Calculated properties

| Compound | Symmetry | Method | Plasma frequency [eV] | Rms Fermi velocity [×10⁵ m/s] | Resistivity times mean free path [×10⁻¹⁶ Ω m²] | Lowest plasma frequency [eV] | Highest plasma frequency [eV] | Resistivity times mean free path along best axis [×10⁻¹⁶ Ω m²] |
|---|---|---|---|---|---|---|---|---|
| NiCu2Sn4 | C2/m | DFT (r2SCAN) | 6.08 | 8.99 | 12.5 | 5.62 | 6.45 | 11.6 |